| formula | space group | method | enthalpy of mixing ΔH$_{mix}$ from the Fm$\bar{3}$m end members SrO and CaO [meV per atom] |
|---|---|---|---|
| SrCaO$_{2}$ | No. 123 | MACE-MPA-0 (machine-learned potential) | 50.60 |